DFT results

Ce$_{4}$Ga$_{2}$O$_{4}$S$_{5}$ in P1, #1 by HSE06 => calculated VBM–CBM gap 0.18 eV
C$_{12}$H$_{14}$B$_{2}$F$_{8}$N$_{2}$ in P2$_{1}$/c, #14 by HSE06 => calculated VBM–CBM gap 4.03 eV
Ba$_{3}$P$_{4}$ in Fdd2, #43 by HSE06 => calculated VBM–CBM gap 1.09 eV
Ac2O2(O2) in C2/m by HSE06 => calculated VBM–CBM gap 5.02 eV
Ni$_{15}$Zn$_{4}$Sn in P4/mmm, #123 by r²SCAN => calculated VBM–CBM gap 0.00 eV
NaAg$_{2}$IrBr$_{8}$ in P$\bar{1}$, #2 by HSE06 => calculated VBM–CBM gap 0.72 eV
Tl$_{2}$MnU$_{2}$Se$_{6}$ in C2/m, #12 by HSE06 => calculated VBM–CBM gap 1.79 eV
Bi$_{2}$Rh$_{2}$O$_{7}$ in Fd$\bar{3}$m, #227 by r²SCAN => calculated VBM–CBM gap 0.00 eV
Cs$_{2}$BaCdI$_{6}$ in Fm$\bar{3}$m, #225 by HSE06 => calculated VBM–CBM gap 3.44 eV
Ba3AsCl3 in Pm-3m by HSE06 => calculated VBM–CBM gap 1.61 eV
BaSr2In6O12 in P-6 by GW (G₀W₀@r2SCAN) => calculated VBM–CBM gap 3.80 eV
Fr$_{4}$HgP$_{2}$ in R$\bar{3}$m, #166 by HSE06 => calculated VBM–CBM gap 0.96 eV